Computed values

* one K atom on free-standing graphene with a hexavacancy (one ring removed): r2SCAN+rVV10 (remark: this method missed its lab check) E_bind at the most favourable binding site, free-atom reference, positive when bound 3.10 eV, relative energy of the permeation transition state (reference: isolated atom) -3.01 eV, ΔE at the most stable site vs. bulk K -2.18 eV, ΔE_TS for passing through the sheet (ref. bulk K) -2.09 eV, lowest-energy-site energy with respect to an adatom on the pristine monolayer -1.64 eV, energy relative to an adatom on the pristine sheet at the transition state for passing through -1.55 eV